DFT results

[r2SCAN] Cr2FeMn3O8 (R-3m, rhombohedral): net spin moment = 1.64 μ_B/atom
[LDA+U] SnHfNi2O6 (R3, rhombohedral): net spin moment = 0.40 μ_B/atom